Simulation summary

Σ3 (110)‖(114)[1-10] asymmetric tilt grain boundary in CsCl-type RhAl by LAK + Landauer transport (remark: the same calculation in r2SCAN missed its lab check on pure metals' clean boundaries) -> specific resistance 4.46 fΩ m², mean electron reflection probability (incident from the (110) grain) 63.4 %, mean electron reflection probability (incident from the (114) grain) 66.5 %, Landauer conductance per area 0.1458 ×10¹⁵ S/m²
heavily titanium-doped ZnO (P63mc, 6.25% of the zinc replaced, 2.6×10²¹ dopant atoms/cm³), periodic array of neutral dopants, at the undoped r2SCAN lattice, no spin-orbit coupling by r2SCAN meta-GGA (remark: not checked against measurements; one dopant per cell can't show mixed charge states) -> number of free electrons per dopant 1